Simulation summary

V₂Cr₂Al₅ in Immm, #71, +2% isotropic strain within the (001) plane; rVV10; volume 14.5 Å³ per atom
Mn4Ni5 in I4/mmm, +1.5% biaxial strain in the (001) plane; MEAM (force field) (remark: not the ground state); volume 11.7 Å³ per atom
LaTiNi₂Ge₂ in P-3m1, #164; SevenNet-l3i5 (machine-learned potential); volume 17.4 Å³ per atom
In₂Sb₂Se₃Te₃ in Imm2, #44; r2SCAN meta-GGA; volume 28.7 Å³ per atom